First-principles data

trigonal Y₃H₂ (space group P3̄m1) by r2SCAN+rVV10 → total magnetic moment per atom 0.0 μB/atom
monoclinic Al₁₈Ni₉CoMn₈ (space group C2/m) by r2SCAN → total magnetic moment per atom 0.6 μB/atom
monoclinic SnHf₃O₈ (space group P2) by r2SCAN → total magnetic moment per atom 0.0 μB/atom
monoclinic Lu₇Y₈RuO₃₂ (space group Cm) by r2SCAN (remark: the magnetic order is undecided) → total magnetic moment per atom 0.1 μB/atom
orthorhombic VMn₂O₅ (space group Pnma) by r2SCAN+rVV10 (remark: the magnetic order is undecided) → total magnetic moment per atom 0.1 μB/atom
orthorhombic lanthanum polyphosphate (space group C222₁) by r2SCAN+rVV10 → total magnetic moment per atom 0.0 μB/atom
cubic AlCo₃ (space group Fm3̄m) by r2SCAN → total magnetic moment per atom 1.2 μB/atom
Zr3Ga3C5 (space group P63/mmc) by r2SCAN → total magnetic moment per atom 0.0 μB/atom
tetragonal InAg₅Ca (space group I4̄m2) by r2SCAN → total magnetic moment per atom 0.0 μB/atom
Hf3SnN (space group Cmcm) by LDA → total magnetic moment per atom 0.0 μB/atom
orthorhombic AlMgSi (space group Pnma) by PBEsol → total magnetic moment per atom 0.0 μB/atom
pyrochlore gadolinium titanate by r2SCAN+U → total magnetic moment per atom 0.0 μB/atom
monoclinic GaCu₂Te₃ (space group Cc) by r2SCAN+rVV10 → total magnetic moment per atom 0.0 μB/atom
Pt4Au5 (space group I4/mmm) by r2SCAN → total magnetic moment per atom 0.0 μB/atom
cubic TlSc₃N (space group Pm3̄m) by r2SCAN+rVV10 → total magnetic moment per atom 0.0 μB/atom
spinel Y2CdSe4 (space group Fd-3m) by r2SCAN → total magnetic moment per atom 0.0 μB/atom
monoclinic bismuth tetratitanate (space group C2/c) by HSE06 → total magnetic moment per atom 0.0 μB/atom
tetragonal ScLa₂Si₂ (space group P4/mbm) by r2SCAN+rVV10 → total magnetic moment per atom 0.1 μB/atom
monoclinic Pd₃Te₄ (space group C2/m) by r2SCAN+rVV10 → total magnetic moment per atom 0.0 μB/atom
tetragonal Al₄FeTh₂Ge₂ (space group I4/mmm) by r2SCAN → total magnetic moment per atom 0.0 μB/atom
cubic GaMg₆LiO₈ (space group Fm3̄m) by r2SCAN → total magnetic moment per atom 0.0 μB/atom
tetragonal Sn₄CaTe₅ (space group I4/mmm) by rev-vdW-DF2 → total magnetic moment per atom 0.0 μB/atom
tetragonal Zr₃ScSb₂ (space group P4/nmm) by r2SCAN → total magnetic moment per atom 0.0 μB/atom
MgMnO(PO4) (space group Cc) by r2SCAN+U → total magnetic moment per atom 0.0 μB/atom